DFT results

## Mn3PdPt2Ni6 (C2/m, no. 12)
r2SCAN results
average distance from Pt to its 12 nearest neighbors: 2.607 Å
average distance from Pd to its 12 nearest neighbors: 2.609 Å

## Pd3Pt3Ag2 (P2/m, no. 10)
r2SCAN results
average distance from Pt to its 12 nearest neighbors: 2.795 Å
average distance from Pd to its 12 nearest neighbors: 2.793 Å

## Nb2NiPt3 (C2, no. 5)
PBEsol results
average distance from Pt to its 12 nearest neighbors: 2.764 Å
average distance from Ni to its 12 nearest neighbors: 2.759 Å